DFT results

monoclinic HfO2 (P21/c), Ti on Hf's site next to Y on Hf's site, in its lowest form at each charge
functional: HSE06
remark: the pair may not be bound; the supercell may bias an open shell's anisotropy; not checked against measurements
lowest principal value of the defect elastic dipole, q = -2, Fermi energy at the valence-band maximum (expansion positive): 4.1 eV
median eigenvalue of P_ij for q = -2 and E_F = E_v (positive = lattice expansion): 4.6 eV
maximum principal elastic dipole, charge -2, E_F − E_VBM = 0 (positive for expansion): 14.5 eV

4H-carborundum, Sc–C complex (Sc_Si–C_i), ground-state configuration in each charge state
functional: r2SCAN
remark: not checked against measurements
lowest principal value of the defect elastic dipole, q = +1, Fermi energy at the valence-band maximum (expansion positive): 5.0 eV
median eigenvalue of P_ij for q = +1 and E_F = E_v (positive = lattice expansion): 32.7 eV
maximum principal elastic dipole, charge +1, E_F − E_VBM = 0 (positive for expansion): 45.5 eV